Simulation summary

PBEsol on r²SCAN geometries run on Pt at an Ni site in a-Ni₆₀Nb₄₀, mean across local environments, one per site (remark: not checked against measurements; a learned potential made the glass; only 2 sites gave a value; sites were chosen for an easy hop of the host's atom) finished: vacancy binding energy, E_b, with a neighbouring Ni vacancy (positive if attractive) = 0.19 eV, E_m into a neighbouring V_Ni = 0.34 eV
RPBE on r²SCAN geometries run on Si at an Ni site in a-Ni₅₅W₄₅, mean across local environments, one per site (remark: not checked against measurements; a learned potential made the glass; only 2 sites gave a value; sites were chosen for an easy hop of the host's atom) finished: vacancy binding energy, E_b, with a neighbouring Ni vacancy (positive if attractive) = 0.09 eV, E_m into a neighbouring V_Ni = 1.08 eV
r²SCAN run on Ag at an Ni site in a-Ni₅₀Ta₅₀, mean across local environments, one per site (remark: not checked against measurements; a learned potential made the glass; only 2 sites gave a value; sites were chosen for an easy hop of the host's atom) finished: vacancy binding energy, E_b, with a neighbouring Ni vacancy (positive if attractive) = 0.22 eV, E_m into a neighbouring V_Ni = 1.43 eV